First-principles data

crystal & space group & functional & result \\
\hline
Al$_3$AgCa$_2$ & P6$_3$/mmc, no. 194 & r2SCAN meta-GGA & imaginary dielectric function ε$_2$ (interband only) at 0.5 eV 80; imaginary dielectric function ε$_2$ (interband only) at 0.75 eV 63; imaginary dielectric function ε$_2$ (interband only) at 1 eV 51; imaginary dielectric function ε$_2$ (interband only) at 1.25 eV 36; imaginary dielectric function ε$_2$ (interband only) at 1.5 eV 23; imaginary dielectric function ε$_2$ (interband only) at 2 eV 17 \\
SnRuCoNb & F-43m, no. 216 & r2SCAN meta-GGA & conduction-band effective mass 0.38 m0 \\
AlGa$_2$Pt & Cmcm, no. 63 & r2SCAN meta-GGA & CIELAB lightness L* 81; color coordinate a* 0.00; color parameter b* -2; C* (CIELAB color) 2 \\
TiAsTe & Immm, no. 71 & HSE06 hybrid DFT & calculated band-gap energy (incl. SOC) 0.00 eV \\
In$_3$ZnMg$_4$Ba$_2$ & P-4m2, no. 115 & r2SCAN meta-GGA & imaginary dielectric function ε$_2$ (interband only) at 3 eV 13; imaginary dielectric function ε$_2$ (interband only) at 5 eV 3.3 \\
Ni$_{11}$YSi & C2/m, no. 12 & r2SCAN meta-GGA & worst-axis ρ$_{0λ}$ 17.6 ×10⁻¹⁶ Ω m²; spin polarisation of the current 51 % \\
Rh$_4$ScCa & F-43m, no. 216 & r2SCAN meta-GGA & first-neighbor distance r(Rh–Rh) 2.61 Å; nearest-neighbour Sc–Rh distance 3.06 Å; nearest-neighbour Ca–Rh distance 3.07 Å \\
Gd2AlGe6 & C2/m & r2SCAN meta-GGA & magnetic moment 0.0 μB per atom \\